| Compound | Space group | System | Theory | Remark | Result |
|---|---|---|---|---|---|
| CuSrAs | P63/mmc | (11-20) slab, 8.4 Å thick layer | DFT (PBEsol) | - | electron affinity 2.92 eV |
| Sn3P4 | R-3m | (11-20) surface, 4.1 Å film | AM05 | doubtful: it includes the strain energy of another functional's geometry | surface energy 0.40 J/m² |